Formula, Space group, Method, Result
vacancy-ordered double perovskite ZrCs2I6, -, r2SCAN+rVV10, volume per atom 43 A^3/atom
Pb2MgTeO6, R-3, DFT-HSE06, calculated lowest direct bandgap 4.34 eV